{"compound": "angelellite (Fe4O3(AsO4)2)", "expt.": "density 4.95 g/cm³ (angelellite, measured specific gravity, natural mineral with some Sb)", "method": "r2SCAN+U", "density [g cm⁻³]": 4.77, "E_compound − E_competing phases [meV per atom]": -2}